When neutral Va_Cd (site 7 of 7) in rhombohedral Cd₇HgS₇Se (No. 160) (relative to the pure elements, supercell of 48 atoms) is calculated with MACE-MPA-0 (machine-learned potential), the formation energy E_f is 3.01 eV.